DFT results

[r2SCAN+D4] V13O31 (P-6, No. 174): volume = 14.0 Å³/atom
[r²SCAN] Rb2SiBr4 (P21/m, No. 11): volume = 36.3 Å³/atom